Simulation summary

## monoclinic Al2BaP2 [P2_1/c], T = 300 K
r2SCAN results
median free path (heat carriers): 91 nm
median speed (heat carriers): 2.7 km/s
median lifetime (heat carriers): 25 ps

## MoO(PO4) [Cc], at 600 K
r2SCAN+U results
median free path (heat carriers): 11 nm
median speed (heat carriers): 3.1 km/s
median lifetime (heat carriers): 3.2 ps